| Compound | System | Functional | Remark | +2/0 transition energy with respect to the valence-band top of monoclinic HfO2 [eV] | 0/-1 transition energy with respect to the valence-band top of monoclinic HfO2 [eV] | -1/-2 transition energy with respect to the valence-band top of monoclinic HfO2 [eV] |
|---|---|---|---|---|---|---|
| O vacancy near the interface of monoclinic HfO2(001) on amorphous SiO2 | 0.7 Å into the monoclinic HfO2 from interface 1 | HISS | one site in one model; the defect moves or rebonds away from this site; its rebonding leaves an atom further out short of a bond; the same calculation in HSE06 missed its lab check | 5.31 | 5.65 | 5.89 |